*SiH3 → *SiH2 + *H over Ru(10-11)
functional: harmonic transition-state theory on RPBE//rev-vdW-DF2
log10 of the backward rate constant in s⁻¹ (300 °C, per site at unit coverages): 10.9